When CrAsS2 (C2/m) is calculated with PBEsol+DMFT, the largest paramagnetic-state d-shell local moment at long times is 3.015 μB and the max. d-shell μ_inst is 3.258 μB.
When CrCo2Ge (P4/mmm) (at 6 GPa) is calculated with PBEsol+DMFT, the largest paramagnetic-state d-shell local moment at long times is 2.777 μB and the max. d-shell μ_inst is 3.193 μB.
When BaCdMnO4 (Fmm2) is calculated with PBEsol+DMFT, the largest paramagnetic-state d-shell local moment at long times is 2.952 μB and the max. d-shell μ_inst is 3.158 μB.
We ran PBEsol+DMFT on Ti3CrB4 (R-3m) and found that its largest paramagnetic-state d-shell local moment at long times is 0.113 μB, its max. d-shell μ_inst is 1.808 μB and its quasiparticle mass enhancement is 1.087.
When Mn2Ni3 (R-3m) (-1.2% equibiaxial strain in (10-10)) is calculated with PBEsol+DMFT, the largest paramagnetic-state d-shell local moment at long times is 0.574 μB, the max. d-shell μ_inst is 2.123 μB and the quasiparticle mass enhancement is 1.788.
We ran PBEsol+DMFT on MgHf2Ni9 (P4/mmm) (+2.4% equibiaxial strain in (001)) and found that its largest paramagnetic-state d-shell local moment at long times is 0.331 μB, its max. d-shell μ_inst is 1.016 μB and its quasiparticle mass enhancement is 1.678.
When MnTeS2 (R-3m) (+1% biaxial strain in the (0001) plane) is calculated with PBEsol+DMFT, the largest paramagnetic-state d-shell local moment at long times is 2.489 μB and the max. d-shell μ_inst is 2.882 μB.
We ran PBEsol+DMFT on YNiGe (P6_3/mmc) and found that its largest paramagnetic-state d-shell local moment at long times is 0.080 μB, its max. d-shell μ_inst is 1.016 μB and its quasiparticle mass enhancement is 1.218.
When Mo2WSi3C6 (P3m1) is calculated with PBEsol+DMFT, the largest paramagnetic-state d-shell local moment at long times is 0.203 μB, the max. d-shell μ_inst is 1.750 μB and the quasiparticle mass enhancement is 1.092.
When Ni2BrCl3 (P-1) (P-1-ordered, unlike-pair fraction 50%) is calculated with PBEsol+DMFT, the largest paramagnetic-state d-shell local moment at long times is 1.832 μB and the max. d-shell μ_inst is 1.876 μB.
We ran PBEsol+DMFT on ilmenite-type NiTiO3 (at 12 GPa) and found that its largest paramagnetic-state d-shell local moment at long times is 1.821 μB and its max. d-shell μ_inst is 1.875 μB.
When TiSHCl (R3m) is calculated with PBEsol+DMFT, the largest paramagnetic-state d-shell local moment at long times is 0.057 μB and the max. d-shell μ_inst is 1.490 μB.
We ran PBEsol+DMFT on Fe6PtNi (I4/mmm) and found that its largest paramagnetic-state d-shell local moment at long times is 1.760 μB, its max. d-shell μ_inst is 2.375 μB and its quasiparticle mass enhancement is 3.963.
When CoIn4 (Im-3m) is calculated with PBEsol+DMFT, the largest paramagnetic-state d-shell local moment at long times is 0.368 μB, the max. d-shell μ_inst is 1.418 μB and the quasiparticle mass enhancement is 1.339.
We ran PBEsol+DMFT on Sc2RuNi (P4/mmm) and found that its largest paramagnetic-state d-shell local moment at long times is 0.038 μB, its max. d-shell μ_inst is 1.426 μB and its quasiparticle mass enhancement is 1.091.
We ran PBEsol+DMFT on Nb2PdTe4 (C2/m) and found that its largest paramagnetic-state d-shell local moment at long times is 0.154 μB, its max. d-shell μ_inst is 1.746 μB and its quasiparticle mass enhancement is 1.102.